Crystal; Space group; Case; Theory; Remark; Result
LaY3In2; Pmc21; -; HSE12; -; D(E) averaged from about 0.4 eV below to about 0.4 eV above EF 0.720 states/eV per atom
MoRuAl4; Cmmm, orthorhombic; Si(Al) (next to 9 Al, 2 Mo and 3 Ru), site fraction 1/24; PBEsol; -; D(E) averaged from about 0.4 eV below to about 0.4 eV above EF 0.813 states/eV per atom
Al2ScCd; I4/mmm, tetragonal; -; LAK; -; D(E) averaged from about 0.4 eV below to about 0.4 eV above EF 0.479 states/eV per atom
ZrSnS3Se; Cm, monoclinic; Br(S) (site 4 of 6), 16.7% Br substitution; HSE06+D3(BJ); -; D(E) averaged from about 0.4 eV below to about 0.4 eV above EF 0.145 states/eV per atom
La2PtSe; R-3m; -; r2SCAN; -; D(E) averaged from about 0.4 eV below to about 0.4 eV above EF 0.701 states/eV per atom
AlB2-type ZrB2; -; Nb(Zr), site fraction 1/8; AM05; -; D(E) averaged from about 0.4 eV below to about 0.4 eV above EF 0.150 states/eV per atom
SrAs; P-6m2; Pb substituting for As, 12.5% Pb; PBEsol; -; D(E) averaged from about 0.4 eV below to about 0.4 eV above EF 0.351 states/eV per atom
HfZrGa2; C2, monoclinic; V(Ga)^0 (next to 2 Ga, 5 Hf and 2 Zr), 32 atoms per supercell; r2SCAN; -; D(E) averaged from about 0.4 eV below to about 0.4 eV above EF 0.602 states/eV per atom
Ba5Sr2Ca5; C2/m, monoclinic; Ca(Ba)^0 (next to 2 Ba, 8 Ca and 4 Sr), 36 atoms per supercell; PBEsol; -; D(E) averaged from about 0.4 eV below to about 0.4 eV above EF 1.404 states/eV per atom
MgCu2Zn10; P-1; Co substituting for Cu (site 2 of 2), 1 in 4; r2SCAN; -; D(E) averaged from about 0.4 eV below to about 0.4 eV above EF 0.295 states/eV per atom
Ti6Ga2C; Fm-3m, cubic; Si(Ga), site fraction 1/8; r2SCAN; -; "D(E) averaged from about 0.4 eV below to about 0.4 eV above EF 0.911 states/eV per atom; degree of spin polarisation around EF -8.45 %; largest local spin magnetic moment μ_spin 0.302 Bohr magnetons"
ScInMnSe3; Cmcm, orthorhombic; Hg(In), site fraction 1/6; r2SCAN; not the ground state; "D(E) averaged from about 0.4 eV below to about 0.4 eV above EF 0.110 states/eV per atom; degree of spin polarisation around EF 94.04 %; net spin magnetization integrated over the cell 29 Bohr magnetons; largest local spin magnetic moment μ_spin 4.277 Bohr magnetons"
LaY2Ni4Zn2; C2/m, monoclinic; Ti(Y), site fraction 1/8; AM05; -; D(E) averaged from about 0.4 eV below to about 0.4 eV above EF 0.744 states/eV per atom
Sc2RuZn4; P4/nmm; Cu substituting for Zn, 1 in 16; AM05; -; D(E) averaged from about 0.4 eV below to about 0.4 eV above EF 0.409 states/eV per atom
Ge15C; P1, triclinic; -; LDA; -; D(E) averaged from about 0.4 eV below to about 0.4 eV above EF 0.082 states/eV per atom
NbW6Mo; P4/mmm, tetragonal; -; r2SCAN; -; D(E) averaged from about 0.4 eV below to about 0.4 eV above EF 0.395 states/eV per atom